DFT-r2SCAN gives K3Sr3Zn [#44] a formation energy of 0.1 eV atom⁻¹.
r2SCAN+rVV10 gives Cs2CdSnSe4 [#121] a formation energy of -1.0 eV atom⁻¹.
DFT-r2SCAN predicts that Sr4RhPd [#15] has a formation energy of -0.3 eV atom⁻¹.
DFT-r2SCAN predicts that Zn2Ge2AsP3 [#5] has a formation energy of -0.3 eV atom⁻¹.
DFT-HSE06 gives AgZn2InPo4 [#121] a formation energy of -0.3 eV atom⁻¹.
DFT-r2SCAN predicts that orthorhombic HoAlO3 has a formation energy of -3.7 eV atom⁻¹.
DFT-r2SCAN predicts that PtZnGe [Pnma] has a formation energy of -0.3 eV atom⁻¹.
r2SCAN+rVV10 predicts that KCu4Sb2 [#166] has a formation energy of -0.2 eV atom⁻¹.
r2SCAN+rVV10 predicts that GaSI [#29] has a formation energy of -0.7 eV atom⁻¹.
DFT-HSE06 gives Zn3Ga2Se6 [#146] a formation energy of -0.8 eV atom⁻¹.
DFT-HSE06 gives Sr2CuGaO3S [P4/nmm] a formation energy of -2.1 eV atom⁻¹.
r2SCAN+rVV10 gives CdZn2Te3 [Cc] a formation energy of -0.5 eV atom⁻¹.
r2SCAN+rVV10 gives NaErTi2O6 [#31] a formation energy of -3.4 eV atom⁻¹.
DFT-r2SCAN predicts that Y3PbC [Pm-3m] has a formation energy of -0.7 eV atom⁻¹.
r2SCAN+rVV10 predicts that Ti2SiAsTe2 [#115] has a formation energy of -0.7 eV atom⁻¹.
DFT-r2SCAN predicts that Ca2Ni5Cu12 [#166] has a formation energy of -0.1 eV atom⁻¹.